DFT results

| Formula | System | Functional | Remark | Optical (vertical) defect level for charge -2 → -1, referenced to the valence band edge of In0.5Ga0.5As [eV] | Relaxation energy after the vertical transition from charge -2 to -1 [eV] | ΔQ (-1/-2) [amu^½ Å] |
|---|---|---|---|---|---|---|
| Ga vacancy near the interface of Al2O3 on In0.5Ga0.5As(001) with As surface termination | 5.4 Å into the In0.5Ga0.5As from interface 2, lower As-terminated (001) In0.5Ga0.5As surface against Al2O3, 4 As nearest neighbours | HSE06 | one site in one model; one charge is only metastable; the defect moves or rebonds away from this site; includes a wider rearrangement of the stack; this method missed its lab check; includes rebonding | 0.04 | 0.85 | 34.1 |